hexagonal Li3PdGa3Sn2 (space group P-62m, hexagonal) by DFT (r2SCAN) (remark: doubtful) => average DOS within approximately ±0.2 eV of the Fermi level 0.322 states/eV per atom
Ag2CuNTe4 (space group I-42m) by OFR2 (remark: doubtful: it includes the strain energy of another functional's geometry) => ΔE vs. I-4 order 49.18 meV atom⁻¹